pyrite-type nickel diarsenide (Pa-3) (temperature: 600, bands: hse06) was studied in Boltzmann transport at a constant relaxation time (r2SCAN's bands fitted to HSE06's, with spin-orbit coupling), where its Seebeck coefficient α (no doping, 600 K) equals 49 μV K⁻¹. orthorhombic dibismuth tritelluride (Fddd) (temperature: 600, bands: hse06) was studied in Boltzmann transport at a constant relaxation time (r2SCAN's bands fitted to HSE06's, without spin-orbit coupling), where its Seebeck coefficient α (no doping, 600 K) equals -516 μV K⁻¹.